Simulation summary

DFT (PBEsol) gives monoclinic BaCa$_{2}$I$_{5}$Br (Cm) a calculated band gap of 3.77 eV.
HSE12+SOC predicts that triclinic Lu$_{5}$TlWO$_{12}$ (P1) has a calculated band gap of 4.48 eV.
HSE06 hybrid DFT predicts that monoclinic VSn$_{2}$Se$_{4}$Te$_{2}$ (C2/m) (remark: not the ground state) has a calculated band gap of 0.00 eV.
HSE06+D3(BJ) predicts that rhombohedral Rb$_{2}$ZrCl$_{6}$ (R$\bar{3}$) (+1.2% (11$\bar{2}$0) biaxial strain) has a calculated band gap of 4.87 eV.
GW (G0W0 from PBEsol) predicts that stannite Cu2CdSiTe4 (I-42m) (+1.5% biaxial strain in the (001) plane) has a calculated band gap of 0.78 eV.
optB88-vdW predicts that cubic AgCu (Pm$\bar{3}$m) has a calculated band gap of 0.00 eV.
GW (G0W0 from PBEsol) gives orthorhombic InAl$_{3}$PAs$_{3}$ (Pmm2) (under an applied pressure of 8 GPa) a calculated band gap of 1.65 eV.
HSE06 hybrid DFT predicts that tetragonal Mg$_{5}$PdAl (P4/mmm) (in the Mg$_{5}$PdIn lattice) has a calculated band gap of 0.00 eV.
HSE06 hybrid DFT gives Sn4S5 (I4/m) a calculated band gap of 0.00 eV.
DFT (PBEsol) predicts that cubic ScNiAs (F$\bar{4}$3m) (in the ScPdAs lattice) has a calculated band gap of 0.40 eV.
DFT (PBEsol) gives Rb2ZrCl2Br4 (C2/m) (-1% uniaxial strain along [010]) a calculated band gap of 2.81 eV.
HSE06 hybrid DFT gives PbGe3Si (Imm2) a calculated band gap of 0.00 eV.
DFT (PBEsol) gives monoclinic La$_{6}$Sb$_{3}$Se$_{2}$S (C2/m) (+3% [010] uniaxial strain) a calculated band gap of 0.00 eV.
HSE06 hybrid DFT predicts that Co4CuAgAl2 (Cmmm) (+4.5% biaxial strain in the (001) plane) has a calculated band gap of 0.00 eV.
HSEsol gives tetragonal Zn$_{2}$NiCu (P4/mmm) a calculated band gap of 0.00 eV.
r2SCAN meta-GGA predicts that orthorhombic YRuIr (Imma) (+3% (001) biaxial strain, out-of-plane dimension fixed) has a calculated band gap of 0.00 eV.
HSE03 predicts that Co3Ga2Ge2 (Immm) has a calculated band gap of 0.00 eV.
r²SCAN-L predicts that tetragonal Ta$_{6}$WPt (I4/mmm) has a calculated band gap of 0.00 eV.
r2SCAN meta-GGA gives Ti2NP (P63/mmc) a calculated band gap of 0.00 eV.
HISS predicts that Hf3ON (R3m) (on the lattice of Hf3CN) has a calculated band gap of 0.00 eV.
RS-DDH predicts that cubic Rb$_{2}$ZrI$_{6}$ (Fm$\bar{3}$m) has a calculated band gap of 3.31 eV.
DD-r²SCANH predicts that MgZnSSe (P63mc) (at 2 GPa) has a calculated band gap of 3.83 eV.
GW (G0W0 from HSE06) predicts that cubic Sc$_{3}$AlN$_{4}$ (Pm$\bar{3}$m) (under an applied pressure of 10 GPa) has a calculated band gap of 1.68 eV.
HSE06 hybrid DFT predicts that trigonal FrKAg$_{2}$Te$_{2}$ (P$\bar{3}$m1) has a calculated band gap of 1.21 eV.
DD-r²SCANH+SOC predicts that trigonal Hf$_{2}$SnS$_{2}$Se$_{4}$ (P3m1) (-2% [11$\bar{2}$0] uniaxial strain) has a calculated band gap of 0.93 eV.
HSE06 hybrid DFT gives trigonal PdAu$_{2}$Cu$_{9}$ (P$\bar{3}$m1) a calculated band gap of 0.00 eV.
HSE12s+SOC gives trigonal ZrNiZnAl (P$\bar{3}$m1) (in the ZrNiAuAl lattice) a calculated band gap of 0.00 eV.
HSE06 hybrid DFT gives tetragonal LaTiSiGe$_{2}$ (I$\bar{4}$m2) a calculated band gap of 0.00 eV.
MS2 gives trigonal PtSi$_{4}$C$_{4}$Sn (P3m1) (+0.5% (11$\bar{2}$0) biaxial strain) a calculated band gap of 0.00 eV.
r²SCANh gives tetragonal MgHgS$_{2}$ (I$\bar{4}$2d) a calculated band gap of 2.29 eV.
HSE06 hybrid DFT predicts that tetragonal Ca$_{4}$Zn (I4/mmm) (in the Sr$_{4}$Zn lattice) has a calculated band gap of 0.00 eV.
HSE06 hybrid DFT predicts that cubic ScPdPtSn (F$\bar{4}$3m) has a calculated band gap of 0.00 eV.